Formula, System, Functional, Remark, "Average adsorption energy per F atom relative to HF(g) − ½ H₂(g), negative if exothermic [eV]"
F-atom adlayer on NiSi(010) (Ni/Si-terminated), "axis setting b < a < c, F density 10.4 atoms nm⁻²", RPBE on rescaled rev-vdW-DF2 geometries, "the same calculation in rev-vdW-DF2 missed its lab check on pure metals; metastable, as a structure with a displaced host atom lies lower", -0.97